Computed values

Calculations on the band of the Si-O stretch of OH bonded to Si (mixed with the motion of the slab's own bonds; bend of OH bonded to Si; 6 modes per cell) at the reacting site after the step O-SiMe3* + WF6 → O-WF5* + SiMe3F (earlier: SiMe3(NMe2) binds at O-H and loses NMe2 as HNMe2) on hydroxylated α-cristobalite SiO2(101) (single silanols, 4.9 OH/nm²) (A_cell = 1.6 nm²) with rev-vdW-DF2 (remark: not checked against measurements; the product may have lower forms) yield an IR intensity per cell from the dynamic dipole normal to the surface of 63 km/mol.